formula & symmetry & system & functional & remark & result \\
\hline
Gd$_3$MgO & R-3m, rhombohedral & - & HSE06 & - & density of states N(E) averaged over approximately E$_F$ ± 0.4 eV 0.633 states/eV per atom; maximum local spin moment 7.125 Bohr magnetons \\
InCoCa & Pnma, orthorhombic & 1 GPa & r²SCAN & - & density of states N(E) averaged over approximately E$_F$ ± 0.4 eV 0.962 states/eV per atom \\
Y3CoScS7 & P63 & on the lattice of Y3CoAlS7 & PBEsol & - & density of states N(E) averaged over approximately E$_F$ ± 0.4 eV 0.213 states/eV per atom; spin polarisation of the electronic states near the Fermi level 49.65 %; maximum local spin moment 0.776 Bohr magnetons \\
W2Rh2CoAl5 & P1 & Cm order & r2SCAN+rVV10 & - & density of states N(E) averaged over approximately E$_F$ ± 0.4 eV 0.406 states/eV per atom \\
AlPd$_5$ & Pmmn, orthorhombic & - & BLYP & - & density of states N(E) averaged over approximately E$_F$ ± 0.4 eV 0.808 states/eV per atom \\
YHfPt6 & Cmmm & P4/mmm order & PBEsol & - & density of states N(E) averaged over approximately E$_F$ ± 0.4 eV 0.462 states/eV per atom \\
FeScSi & Pnma, orthorhombic & - & WC & - & density of states N(E) averaged over approximately E$_F$ ± 0.4 eV 1.017 states/eV per atom \\
Cr$_{10}$WRe & P-1, triclinic & ε$_{biax}$ = +3% in the (001) plane & HSEsol & - & density of states N(E) averaged over approximately E$_F$ ± 0.4 eV 0.501 states/eV per atom; strain energy per atom 36.90 meV/atom; average in-plane stress (tensile positive) 16.16 GPa \\
Au$_2$V & Cmcm, orthorhombic & ε$_{biax}$ = +3.6% in the (010) plane & vdW-DF2 & - & density of states N(E) averaged over approximately E$_F$ ± 0.4 eV 0.882 states/eV per atom; maximum local spin moment 2.314 Bohr magnetons \\
Mo$_3$NbS$_7$Se & P3m1, trigonal & - & r²SCAN & - & density of states N(E) averaged over approximately E$_F$ ± 0.4 eV 0.201 states/eV per atom \\
ZrMo$_3$S$_7$Te & Pm, monoclinic & - & rev-vdW-DF2 & - & density of states N(E) averaged over approximately E$_F$ ± 0.4 eV 0.367 states/eV per atom \\
Pb$_5$In$_7$ & Pmm2, orthorhombic & ε$_{biax}$ = +2.25% in the (001) plane & r2SCAN+SOC & - & density of states N(E) averaged over approximately E$_F$ ± 0.4 eV 0.469 states/eV per atom; average in-plane stress (tensile positive) 0.571 GPa \\
IrMn & P4/mmm & +1.5% biaxial strain in the (001) plane & HSE06 & - & density of states N(E) averaged over approximately E$_F$ ± 0.4 eV 0.747 states/eV per atom; spin polarisation of the electronic states near the Fermi level -8.21 %; maximum local spin moment 3.957 Bohr magnetons \\
In$_2$Nb$_3$Hf & P1, triclinic & - & PBEsol & - & density of states N(E) averaged over approximately E$_F$ ± 0.4 eV 0.772 states/eV per atom \\
RuHf$_{11}$ & Immm, orthorhombic & - & vdW-DF-C09 & - & density of states N(E) averaged over approximately E$_F$ ± 0.4 eV 1.066 states/eV per atom \\
ordered Hf$_{0.25}$Zr$_{0.25}$Ti$_{0.5}$Si$_2$ & Pm, monoclinic & ε$_{biax}$ = -1.6% in the (100) plane & optB88-vdW & - & density of states N(E) averaged over approximately E$_F$ ± 0.4 eV 0.289 states/eV per atom \\
InPt$_9$TiHf & I4/mmm, tetragonal & 2 GPa & optPBE-vdW & - & density of states N(E) averaged over approximately E$_F$ ± 0.4 eV 0.440 states/eV per atom \\
Al$_6$N$_3$P$_2$As & Pmm2, orthorhombic & 16 GPa & r²SCAN & - & density of states N(E) averaged over approximately E$_F$ ± 0.4 eV 0.095 states/eV per atom \\
Pt10AlGaAs2 & I4/mmm & - & SCAN & - & density of states N(E) averaged over approximately E$_F$ ± 0.4 eV 0.230 states/eV per atom \\
ScBiSn$_2$Se$_5$ & Cmc2$_1$, orthorhombic & - & PBEsol & - & density of states N(E) averaged over approximately E$_F$ ± 0.4 eV 0.177 states/eV per atom \\
SnSTe & Pm, monoclinic & Pm-ordered, unlike-pair fraction 63% & OFR2 & doubtful: a label or description may not fit the structure that was computed & density of states N(E) averaged over approximately E$_F$ ± 0.4 eV 0.201 states/eV per atom \\
Zn$_7$STe$_6$ & R-3m, rhombohedral & - & r²SCAN & - & density of states N(E) averaged over approximately E$_F$ ± 0.4 eV 0.371 states/eV per atom \\
C$_{18}$H$_{12}$CuS$_{12}$ & P-1, triclinic & - & r2SCAN+rVV10 & - & density of states N(E) averaged over approximately E$_F$ ± 0.4 eV 0.134 states/eV per atom \\
Al$_2$Ta$_4$CN & P-31m, trigonal & - & PBEsol & - & density of states N(E) averaged over approximately E$_F$ ± 0.4 eV 0.377 states/eV per atom; energy relative to the ordered P-3m1 structure 1.758 meV/atom \\
Al$_4$OsLa & Pmma, orthorhombic & ε$_{biax}$ = +2.4% in the (010) plane & r²SCAN & - & density of states N(E) averaged over approximately E$_F$ ± 0.4 eV 0.377 states/eV per atom; average in-plane stress (tensile positive) 3.268 GPa \\
Hg$_3$Sn$_3$Se$_5$Te & P4mm, tetragonal & - & r²SCAN & - & density of states N(E) averaged over approximately E$_F$ ± 0.4 eV 0.286 states/eV per atom \\
Sn$_6$AuAg$_2$Ni$_3$Pd$_3$ & R3, rhombohedral & ε$_{biax}$ = +2% in the (10-10) plane & r²SCAN & - & density of states N(E) averaged over approximately E$_F$ ± 0.4 eV 0.339 states/eV per atom; strain energy per atom 7.375 meV/atom; average in-plane stress (tensile positive) 3.157 GPa \\
VFe6Ni7 & P4/mmm & - & BEEF-vdW & - & density of states N(E) averaged over approximately E$_F$ ± 0.4 eV 0.785 states/eV per atom; spin polarisation of the electronic states near the Fermi level -27.71 %; maximum local spin moment 2.579 Bohr magnetons \\
copper zinc tin sulphide & Aem2, orthorhombic & - & EV93 & - & density of states N(E) averaged over approximately E$_F$ ± 0.4 eV 0.256 states/eV per atom \\
HfNbS4 & P-3m1 & +2.4% uniaxial strain along [1-100] & rVV10 & - & density of states N(E) averaged over approximately E$_F$ ± 0.4 eV 0.390 states/eV per atom; strain energy per atom 4.887 meV/atom; uniaxial stress (+ tensile, − compressive) 3.050 GPa \\
Hf3Ti2Se9Te & P3m1 & -4.5% uniaxial strain along [11-20] & r2SCAN+rVV10 & doubtful: the average over energy may be far from the value at the Fermi level itself, and can even change the other way & density of states N(E) averaged over approximately E$_F$ ± 0.4 eV 0.205 states/eV per atom \\
Ta2Sn3Te10 & P-3m1 & +3% biaxial strain in the (0001) plane & rev-vdW-DF2 & - & density of states N(E) averaged over approximately E$_F$ ± 0.4 eV 0.657 states/eV per atom; strain energy per atom 9.673 meV/atom; average in-plane stress (tensile positive) 1.686 GPa \\